Simulation summary

According to CCSD(T)//ωB97X-D3(BJ), the gas-phase dissociative electron attachment e⁻ + GaCl(NEtMe) → Ga(NEtMe) + Cl⁻ (remark: not checked against measurements) has a thermodynamic threshold (T = 0 K) of -1.09 eV.
According to PBE0-D3(BJ)//ωB97X-D3(BJ), the gas-phase electron-impact dissociative ionization e + LaCl3 → LaCl2⁺ + Cl + 2e (remark: not checked against measurements) has a thermodynamic threshold (T = 0 K) of 11.17 eV.
According to r²SCAN-D4//ωB97X-D3(BJ), the gas-phase dissociative ionization e⁻ + nBuSH → CH2CH2SH⁺ (rearranged) + C2H5 + 2 e⁻ (parent molecule: 1-butanethiol) (remark: not checked against measurements) has a thermodynamic threshold (T = 0 K) of 10.07 eV.
According to r²SCAN-D4//ωB97X-D3(BJ), the gas-phase ion-pair formation e⁻ + RhMe(CO)2 → RhMe(CO)⁻ + CO⁺ + e⁻ (remark: not checked against measurements) has a thermodynamic threshold (T = 0 K) of 14.29 eV.
At the CCSD(T)//ωB97X-D3(BJ) level, the gas-phase dissociative electron attachment e⁻ + AcOEt → CH3C(O)OCH2⁻ + CH3 (parent molecule: ethyl acetate) (remark: not checked against measurements) shows a thermodynamic threshold (T = 0 K) of 3.24 eV.
According to B2GP-PLYP-D3(BJ)//ωB97X-D3(BJ), the gas-phase dissociative electron attachment e⁻ + SiH2(NEtMe) → SiH2 + NEtMe⁻ (remark: not checked against measurements) has a thermodynamic threshold (T = 0 K) of 2.45 eV.
At the r²SCAN-D4//ωB97X-D3(BJ) level, the gas-phase dissociative electron attachment e⁻ + GaHMe → GaH⁻ + CH3 (remark: not checked against measurements) shows a thermodynamic threshold (T = 0 K) of 1.21 eV.
According to ωB97M-V//ωB97X-D3(BJ), the gas-phase dissociative ionization e⁻ + ZnMe(SH) → ZnMe⁺ + SH + 2 e⁻ (remark: not checked against measurements) has a thermodynamic threshold (T = 0 K) of 10.97 eV.
According to ωB97M-V//ωB97X-D3(BJ), the gas-phase ion-pair formation e⁻ + IrCp(CO)(NCMe) → Ir(CO)(NCMe)⁺ + Cp⁻ + e⁻ (NCMe: acetonitrile) (remark: not checked against measurements) has a thermodynamic threshold (T = 0 K) of 8.36 eV.
According to PBE0-D3(BJ)//ωB97X-D3(BJ), the gas-phase dissociative electron attachment e⁻ + Zr(OMe)3(SMe) → Zr(OMe)3⁻ + SMe (remark: not checked against measurements) has a thermodynamic threshold (T = 0 K) of 3.36 eV.
According to PBE0-D3(BJ)//ωB97X-D3(BJ), the gas-phase DEA pathway of GaH3(NH3) with GaH3⁻ as the ionic fragment and NH3 as the neutral fragment (remark: not checked against measurements) has a thermodynamic threshold (T = 0 K) of 0.49 eV.
At the B2GP-PLYP-D3(BJ)//ωB97X-D3(BJ) level, the gas-phase electron-impact dissociative ionization e + IrH(PF3)3 → Ir(PF3)3⁺ + H + 2e (remark: not checked against measurements) shows a thermodynamic threshold (T = 0 K) of 10.93 eV.
According to PBE0-D3(BJ)//ωB97X-D3(BJ), the gas-phase dissociative ionization e⁻ + Ga(C5Me5)Me2 → Ga(C5Me5)Me + CH3⁺ + 2 e⁻ (remark: not checked against measurements) has a thermodynamic threshold (T = 0 K) of 12.93 eV.
According to ωB97M-V//ωB97X-D3(BJ), the gas-phase dissociative electron attachment e⁻ + GeMe(vinyl) → Ge(vinyl)⁻ + CH3 (remark: not checked against measurements) has a thermodynamic threshold (T = 0 K) of 1.80 eV.
At the CCSD(T)//ωB97X-D3(BJ) level, the gas-phase ion-pair formation e⁻ + SiH(NMe2)2 → SiH(NMe2)⁺ + NMe2⁻ + e⁻ (remark: not checked against measurements) shows a thermodynamic threshold (T = 0 K) of 9.75 eV.
According to PBE0-D3(BJ)//ωB97X-D3(BJ), the gas-phase ion-pair formation e⁻ + GeMe2(SiH3) → GeMe2⁺ + SiH3⁻ + e⁻ (remark: not checked against measurements) has a thermodynamic threshold (T = 0 K) of 8.42 eV.
According to r²SCAN-D4//ωB97X-D3(BJ), the gas-phase dissociative ionization e⁻ + SiH(NMe2) → SiH⁺ + NMe2 + 2 e⁻ (remark: not checked against measurements) has a thermodynamic threshold (T = 0 K) of 12.06 eV.
At the B2GP-PLYP-D3(BJ)//ωB97X-D3(BJ) level, the gas-phase dissociative electron attachment e⁻ + MoCl5(OMe2) → MoCl4(OMe2) + Cl⁻ (remark: not checked against measurements) shows a thermodynamic threshold (T = 0 K) of -1.56 eV.
According to B2GP-PLYP-D3(BJ)//ωB97X-D3(BJ), the gas-phase ion-pair formation e⁻ + HiPr-amd → CH3CHNC(CH3)NHCH(CH3)2⁺ + CH3⁻ + e⁻ (parent molecule: N,N'-diisopropylacetamidine) (remark: not checked against measurements) has a thermodynamic threshold (T = 0 K) of 8.29 eV.
At the ωB97M-V//ωB97X-D3(BJ) level, electron-impact dissociative attachment of C2H3Cl gas forming CHClCH and H⁻ (parent molecule: chloroethylene) (remark: not checked against measurements) shows a thermodynamic threshold (T = 0 K) of 4.02 eV.
According to PBE0-D3(BJ)//ωB97X-D3(BJ), the gas-phase ion-pair formation e⁻ + Ni(CO)2(py) → Ni(CO)2⁻ + pyridine⁺ + e⁻ (py: pyridine) (remark: not checked against measurements; the double hybrid and the other functionals disagree) has a thermodynamic threshold (T = 0 K) of 9.35 eV.
At the ωB97M-V//ωB97X-D3(BJ) level, the gas-phase dissociative electron attachment e⁻ + Si(O)MeF → SiOF + CH3⁻ (remark: not checked against measurements) shows a thermodynamic threshold (T = 0 K) of 3.76 eV.
At the PBE0-D3(BJ)//ωB97X-D3(BJ) level, the gas-phase dissociative ionization e⁻ + AlOCl2 → AlOCl + Cl⁺ + 2 e⁻ (remark: not checked against measurements) shows a thermodynamic threshold (T = 0 K) of 16.35 eV.
At the r²SCAN-D4//ωB97X-D3(BJ) level, the gas-phase dissociative ionization e⁻ + AlMe2(OAc) → AlMe(OAc)⁺ + CH3 + 2 e⁻ (remark: not checked against measurements) shows a thermodynamic threshold (T = 0 K) of 9.50 eV.